Simulation summary

crystal & space group & theory & remark & magnetic moment per atom [μB per atom] \\
\hline
Li2CaTiO4 & I-42m & r²SCAN & - & 0.00 \\
Ba3Tm2O6 & I4/mmm & r²SCAN & 4f moments left out & 0.00 \\